Calculated properties

Task: estimate the r2SCAN with spin–orbit coupling result for holes in ZnP₂ [Pna2₁].
Answer: thermopower S with 1e+18 carriers/cm³ at 600 K 698 μV/K, thermopower S with 1e+19 carriers/cm³ at 600 K 501 μV/K, thermopower S with 1e+20 carriers/cm³ at 600 K 310 μV/K and thermopower S with 1e+21 carriers/cm³ at 600 K 153 μV/K

Q: What does HSE06 with spin–orbit coupling give for negative charge carriers (e⁻) in Ba₃B₂N₄ [P2₁2₁2₁]?
A: The thermopower S with 1e+18 carriers/cm³ at 600 K is -619 μV/K, the thermopower S with 1e+19 carriers/cm³ at 600 K is -420 μV/K, the thermopower S with 1e+20 carriers/cm³ at 600 K is -224 μV/K and the thermopower S with 1e+21 carriers/cm³ at 600 K is -55 μV/K.

Q: What does r2SCAN with spin–orbit coupling give for holes in SiAsTe3 [R-3] (remark: The undoped crystal's own electrons and holes change the coefficient by 10 μV/K or more up to 10¹⁸ per cm³ at 600 K and up to 10¹⁹ at 900 K, and the second set's often at heavier doping and lower temperature too. Those values hang on the gap, and on giving electrons and holes the same relaxation time. r2SCAN usually makes a gap too narrow. HSE06 gives these bands a gap of 0.89 eV)?
A: The thermopower S with 1e+18 carriers/cm³ at 600 K is 598 μV/K, the thermopower S with 1e+19 carriers/cm³ at 600 K is 418 μV/K, the thermopower S with 1e+20 carriers/cm³ at 600 K is 222 μV/K and the thermopower S with 1e+21 carriers/cm³ at 600 K is 63 μV/K.

Task: estimate the r2SCAN with spin–orbit coupling result for holes in CdGeP₂ chalcopyrite.
Answer: thermopower S with 1e+18 carriers/cm³ at 600 K 562 μV/K, thermopower S with 1e+19 carriers/cm³ at 600 K 370 μV/K, thermopower S with 1e+20 carriers/cm³ at 600 K 210 μV/K and thermopower S with 1e+21 carriers/cm³ at 600 K 96 μV/K

Q: What does r2SCAN with spin–orbit coupling give for electrons in K2NaGaP2 [Ibam]?
A: The thermopower S with 1e+18 carriers/cm³ at 600 K is -666 μV/K, the thermopower S with 1e+19 carriers/cm³ at 600 K is -468 μV/K, the thermopower S with 1e+20 carriers/cm³ at 600 K is -282 μV/K and the thermopower S with 1e+21 carriers/cm³ at 600 K is -135 μV/K.

Q: What does r2SCAN with spin–orbit coupling give for electrons in SiSe2 [I4/mcm]?
A: The thermopower S with 1e+18 carriers/cm³ at 600 K is -523 μV/K, the thermopower S with 1e+19 carriers/cm³ at 600 K is -328 μV/K, the thermopower S with 1e+20 carriers/cm³ at 600 K is -158 μV/K and the thermopower S with 1e+21 carriers/cm³ at 600 K is -98 μV/K.

Task: estimate the r2SCAN with spin–orbit coupling result for negative charge carriers (e⁻) in InAg₂BSe₄ [I4̄].
Answer: thermopower S with 1e+18 carriers/cm³ at 600 K -315 μV/K, thermopower S with 1e+19 carriers/cm³ at 600 K -141 μV/K and thermopower S with 1e+20 carriers/cm³ at 600 K -45 μV/K

Task: estimate the HSE06 with spin–orbit coupling result for negative charge carriers (e⁻) in Ag₆GeO₈S [I4₁/amd].
Answer: thermopower S with 1e+18 carriers/cm³ at 600 K -516 μV/K, thermopower S with 1e+19 carriers/cm³ at 600 K -321 μV/K and thermopower S with 1e+20 carriers/cm³ at 600 K -141 μV/K

Q: What does HSE06 with spin–orbit coupling give for negative charge carriers (e⁻) in InAgSeS [I2₁2₁2₁]?
A: The thermopower S with 1e+18 carriers/cm³ at 600 K is -331 μV/K, the thermopower S with 1e+19 carriers/cm³ at 600 K is -152 μV/K and the thermopower S with 1e+20 carriers/cm³ at 600 K is -48 μV/K.

Task: estimate the r2SCAN with spin–orbit coupling result for holes in MoZnMg₂O₆ [R3].
Answer: thermopower S with 1e+18 carriers/cm³ at 600 K 764 μV/K, thermopower S with 1e+19 carriers/cm³ at 600 K 566 μV/K, thermopower S with 1e+20 carriers/cm³ at 600 K 369 μV/K and thermopower S with 1e+21 carriers/cm³ at 600 K 178 μV/K

Q: What does r2SCAN with spin–orbit coupling give for holes in Ga₂ZnTe₃S [P1]?
A: The thermopower S with 1e+18 carriers/cm³ at 600 K is 565 μV/K, the thermopower S with 1e+19 carriers/cm³ at 600 K is 371 μV/K, the thermopower S with 1e+20 carriers/cm³ at 600 K is 205 μV/K and the thermopower S with 1e+21 carriers/cm³ at 600 K is 99 μV/K.

Task: estimate the r2SCAN with spin–orbit coupling result for holes in IrSi₃P₃ [P2₁].
Answer: thermopower S with 1e+18 carriers/cm³ at 600 K 700 μV/K, thermopower S with 1e+19 carriers/cm³ at 600 K 502 μV/K, thermopower S with 1e+20 carriers/cm³ at 600 K 306 μV/K and thermopower S with 1e+21 carriers/cm³ at 600 K 118 μV/K

Task: estimate the HSE06 with spin–orbit coupling result for negative charge carriers (e⁻) in Cu₂BaSiTe₄ [I222].
Answer: thermopower S with 1e+18 carriers/cm³ at 600 K -432 μV/K, thermopower S with 1e+19 carriers/cm³ at 600 K -242 μV/K and thermopower S with 1e+20 carriers/cm³ at 600 K -86 μV/K

Q: What does HSE06 with spin–orbit coupling give for holes in gahnite (Al₂ZnO₄)?
A: The thermopower S with 1e+18 carriers/cm³ at 600 K is 805 μV/K, the thermopower S with 1e+19 carriers/cm³ at 600 K is 607 μV/K, the thermopower S with 1e+20 carriers/cm³ at 600 K is 409 μV/K and the thermopower S with 1e+21 carriers/cm³ at 600 K is 214 μV/K.

Q: What does HSE06 with spin–orbit coupling give for holes in MoO₃ [R3c]?
A: The thermopower S with 1e+18 carriers/cm³ at 600 K is 849 μV/K, the thermopower S with 1e+19 carriers/cm³ at 600 K is 650 μV/K, the thermopower S with 1e+20 carriers/cm³ at 600 K is 452 μV/K and the thermopower S with 1e+21 carriers/cm³ at 600 K is 257 μV/K.

Task: estimate the HSE06 with spin–orbit coupling result for negative charge carriers (e⁻) in Pt₂CuS₄ [P2/m].
Answer: thermopower S with 1e+18 carriers/cm³ at 600 K -564 μV/K, thermopower S with 1e+19 carriers/cm³ at 600 K -373 μV/K, thermopower S with 1e+20 carriers/cm³ at 600 K -215 μV/K and thermopower S with 1e+21 carriers/cm³ at 600 K -99 μV/K